In3Ag6Nb2Ta (Cmmm, No. 65) was studied in r²SCAN, where its calculated band gap equals 0.00 eV. Within HSE06, In6AsSb5 (Pmm2, No. 25) (in the unit cell of Ga6AsSb5) is found to have a calculated band gap of 1.09 eV.